With MVS, we obtain for Mo₂Cu₃Ag₃ (space group Amm2, #38) (keeping the Mo₂Ru₃Ag₃ lattice) a N(E) within ~0.2 eV of EF of 0.923 states/eV per atom.